{"formula": "Ru", "sg": "P63/mmc", "case": "jump of one solute Ga atom into a neighboring Ru vacancy, 2.7 Å jump with fractional vector 1, 1, 0", "xc": "LAK + a wind-force scattering model", "remark": "the same calculation in r2SCAN missed its lab check; its sign is often wrong in transition metals", "K (= Z*_w·ρ, j ∥ jump direction, negative along the electron flow) [μΩ cm]": 64}
{"formula": "zinc-blende aluminum antimonide", "case": "N-on-Sb substitution, neutral", "xc": "r2SCAN meta-GGA", "N-Al bond length (4 nearest Al atoms) [angstrom]": 2.04, "k_stretch(N–Al) for the 4 nearest Al atoms [eV/Å²]": 2.8}
{"formula": "diamond cubic Si", "sg": "Fd-3m", "case": "Sn on Si's site next to a vacancy of Si, net spin 1 μB at charge -1 and 0 μB at charge -2", "xc": "DD-r²SCAN + one-dimensional multiphonon theory with HSE06 coupling", "remark": "it has rearranged away from the named sites; other routes probably dominate; such values missed their lab check badly, and real capture can be far faster", "direct multiphonon-emission cross section for conduction-band electron capture at 300 K, q = -1 [cm²]": 4e-18}
{"formula": "amorphous gallium zinc oxide with an atomic Ga:Zn ratio of 2:1", "case": "Ga atom (with a share of the trapped electrons; neighbours O at 1.88, 1.89 and 1.92 Å; nearest metal Ga at 2.59 Å; 1.58 Å from the defect) at an O vacancy (charge 0; the missing O was bonded to 2 Ga and 2 Zn; nearest metals Ga at 1.4 Å, Ga at 1.6 Å, Zn at 2.1 Å, Zn at 2.6 Å and Ga at 3.4 Å)", "xc": "LAK on r²SCAN geometries", "remark": "such values missed their lab check; a learned potential made the glass", "gallium-71 quadrupolar coupling C_Q [MHz]": -21.3, "EFG asymmetry parameter η": 0.66}
{"formula": "aluminum interstitial in amorphous Ga2O3", "case": "Fermi level at mid-gap", "xc": "HSE06 on r²SCAN geometries", "remark": "not checked against measurements; a learned potential made the glass", "ground-state charge state [e]": 3}
{"formula": "bare C54 TiSi2(001) surface", "case": "reaction Ru(tmm)(CO)3 → Ru(tmm)(CO)2* + CO* (Ru(tmm)(CO)3 = tricarbonyl(trimethylenemethane)ruthenium) at a full inhibitor layer of pyridine (bound by pyridine → C5H4N* + H*; 3.8 per nm²), less one molecule per cell,, 1.57 nm² cell, gas at 10 Pa", "xc": "transition-state theory on optB88-vdW//r²SCAN+rVV10", "remark": "not checked against measurements; from a constrained structure, not a true saddle; the slab has a lower form; the top may be a constrained point on the way into the layer; with estimated vibrations", "log10 of the rate constant from the adsorbed state in s⁻¹ at 250 °C": -13.2}
{"formula": "CdI2-type hafnium disulfide", "case": "Cr-on-Hf substitution", "xc": "HSE06 hybrid DFT", "remark": "this method missed its lab check", "highest stable defect charge state [e]": 0.00, "minimum stable charge q_min [e]": -1}
{"formula": "4H-silicon carbide", "sg": "P6_3mc", "case": "carbon–silicon divacancy (Va(C)–Va(Si)), on the hexagonal site of Si and the quasi-cubic site of C, net spin 1 μB at charge +1 and 2 μB at charge 0", "xc": "r2SCAN meta-GGA", "remark": "the spin is unsure; may be a broken-symmetry spin state; such values missed their lab check", "relaxation energy in charge state +1, from the equilibrium geometry of charge state 0 [eV]": 0.24, "Huang–Rhys factor in charge state +1, starting from the geometry of charge state 0": 3.6, "ħω_eff, charge state q = +1, along the +1/0 configuration coordinate [meV]": 54, "relaxation energy in charge state 0, from the equilibrium geometry of charge state +1 [eV]": 0.25, "Huang–Rhys factor in charge state 0, starting from the geometry of charge state +1": 3.6, "ħω_eff, charge state q = 0, along the +1/0 configuration coordinate [meV]": 55}
{"formula": "wurtzite zinc oxide", "case": "As-on-Zn substitution, charge +3, atom: Zn with 4 O at 1.92 to 2.24 Å, 3.4 Å from the defect", "xc": "r2SCAN meta-GGA", "Zn Bader charge q (ground state) [e]": 1.28, "shift in the QTAIM atomic charge of Zn from its value in the defect-free crystal [e]": 0.01}
{"formula": "gas-phase reaction [ZnBr2]2 → 2 ZnBr2", "xc": "a collision-limit estimate on PBE0-D3(BJ)", "remark": "not checked against measurements", "log₁₀ of the upper-bound high-pressure-limit rate coefficient in s⁻¹ at 200 °C": 7.0, "log₁₀ of the upper-bound high-pressure-limit rate coefficient in s⁻¹ at 300 °C": 8.7, "log₁₀ of the upper-bound high-pressure-limit rate coefficient in s⁻¹ at 400 °C": 9.9}
{"formula": "polar orthorhombic (space group No. 29) ZrO2 with Si on 6.25% of cation sites and uncompensated V_O on 1.56% of the O sublattice", "case": "stress-free, one quasi-random Zr30Si2O63 cell", "xc": "r²SCAN+rVV10", "remark": "not checked against measurements", "mean strain-clamped static permittivity, electronic plus ionic": 25.1, "one third of the trace of the optical dielectric tensor": 5.14, "ε_11^S (static, a = long axis)": 19.8, "static dielectric constant along b at fixed strain": 27.0, "static dielectric constant along the polar c axis at fixed strain": 28.4}
{"formula": "bare Cu(111) vs. methylated a-SiO2 as a SiOCH model (2.8 nm⁻² Si-CH3, 1.4 nm⁻² OH)", "case": "initial uptake of (ethylcyclopentadienyl)(pyrrolyl)ruthenium after the inhibitor bis(dimethylamino)dimethylsilane (100 Pa; a full layer wherever it stays), precursor at 10 Pa", "xc": "transition-state theory on r²SCAN+rVV10 (no better than guessing on published processes)", "remark": "this method missed its lab check on sticking probabilities; first steps on ideal surfaces, not a film's selectivity; one patch of a glass that a learned potential made; the slab may have a lower form; this approach missed its lab check on selectivity; uptake on Cu(111) may be too high; uptake on SiOCH is rough", "log10(R_Cu(111)/R_SiOCH) for uptake at 150 °C": 17.1, "log10(R_Cu(111)/R_SiOCH) for uptake at 350 °C": 8.7}
{"formula": "6-atom Mo cluster on hydroxylated α-Al2O3(0001), with 15.3 bridging OH per nm²", "case": "lowest form found, unreacted with the surface", "xc": "HSE06+D3(BJ)//r²SCAN+rVV10", "remark": "the same calculation in r2SCAN+rVV10 missed its lab check; rests on an intact structure that is metastable against reacting with the surface", "energy per atom to break the cluster up completely into isolated adatoms on the surface [eV]": 2.13, "cohesive energy per atom of the adsorbed cluster, including its bonding to the surface, vs. free atoms (positive = bound) [eV]": 2.88, "fragmentation energy into adsorbed clusters of 4 and 2 atoms [eV]": 3.78}
{"formula": "water attack on cluster-modeled SiCN (Si(NH2)3-N(CH3)SiH3) with Si-N bond rupture in aqueous solution", "case": "3 further explicit waters, in pure water, associative path", "xc": "PBE0-D3(BJ)/SMD//B3LYP-D4", "remark": "this method missed its lab check", "G_rel of the reactant complex (RC) at 25 °C, with the infinitely separated reactants set to zero [kJ mol⁻¹]": -0.1, "free energy of the Si–O bond-forming transition state TS1 relative to the isolated reactants at 25 °C [kJ mol⁻¹]": 77.2, "G_rel of the 1st intermediate (adduct, T = 25 °C, referenced to separated reactants) [kJ mol⁻¹]": -2.3, "TS2 free energy referenced to the free reactants (H-transfer step, T = 25 °C) [kJ mol⁻¹]": 19.4, "Gibbs free energy of the second intermediate (adduct) relative to the separated reactants at 25 °C [kJ mol⁻¹]": 16.4, "Gibbs free energy of TS3 (H transfer) relative to the separated reactants at 25 °C [kJ mol⁻¹]": 52.0}
{"formula": "isolated neutral Cu–Mo atom pair", "case": "lowest electronic state found", "xc": "scalar-relativistic r²SCAN", "E(next) − E(lowest) for the electron configurations found at R = 0.8 Å [eV]": 0.79, "E(next) − E(lowest) for the electron configurations found at R = 0.9 Å [eV]": 0.97, "E(next) − E(lowest) for the electron configurations found at R = 1 Å [eV]": 0.98, "E(next) − E(lowest) for the electron configurations found at R = 1.1 Å [eV]": 0.43, "E(next) − E(lowest) for the electron configurations found at R = 1.2 Å [eV]": 0.42, "E(next) − E(lowest) for the electron configurations found at R = 1.3 Å [eV]": 0.05}
{"formula": "polar Pca2₁ Hf0.5Zr0.5O2 with cation-site fractions of 12.5% Gd and 12.5% Ta", "case": "stress-free, one quasi-random Hf12Zr12Gd4Ta4O64 cell", "xc": "HSE06 hybrid DFT", "remark": "not checked against measurements", "bulk modulus (Voigt–Reuss–Hill average) [GPa]": 179, "Hill average of the shear modulus, μ_H [GPa]": 99}